Tc on Zr's site in monoclinic ZrO2 in P21/c (charge -3, spin 1, about C1 symmetry, nucleus: Zr with 7 O at 2.05 to 2.29 Å, 3.19 Å from the atom with the most spin) was studied in DD-PBE0 on HSE06 geometries (remark: hardly checked against measurements for such a metal; this charge is never the stable one; the ground state is unsure; the isotropic part lacks core polarization), where its b(⁹¹Zr) (axial hf coupling, A∥ = a + 2b) equals 0.35 MHz.